DFT results

MnReSb8 in P1 by PBEsol => mean separation ⟨d⟩ between manganese and its 6 closest neighbors 2.597 Å
Ca₂Ti₂MnO₈ in C2/m, monoclinic by PBEsol => mean separation ⟨d⟩ between manganese and its 6 closest neighbors 1.892 Å, mean separation ⟨d⟩ between titanium and its 6 closest neighbors 1.969 Å
MnV₃Al₂B₄ in Cm, monoclinic by r2SCAN => mean separation ⟨d⟩ between manganese and its 6 closest neighbors 2.182 Å, mean separation ⟨d⟩ between vanadium and its 6 closest neighbors 2.210 Å
Mn₃ZnF₈ in P2/m, monoclinic by PBE => mean separation ⟨d⟩ between manganese and its 6 closest neighbors 2.149 Å